- F2 adsorbed on bare wurtzite-phase ZnO(10-10), coverage 0.75 per nm², reacted: split into 2 × F (on Zn), 1 F-F bond opened: r2SCAN+rVV10 (remark: the gap nearly closes, so it's sensitive to the cell and method) nonlocal dispersion contribution to the adsorption energy -0.11 eV
- MoF6 adsorbed on Si0.5Ge0.5(100) with OH on the Si and H on the Ge of each dimer, on alternate sides of the row, intact molecule, surface coverage 0.82 nm^-2: r2SCAN+rVV10 (remark: the gap nearly closes, so it's sensitive to the cell and method; one random arrangement of the alloy; at best metastable, as a reacted form is lower in r2SCAN+rVV10) nonlocal dispersion contribution to the adsorption energy -0.22 eV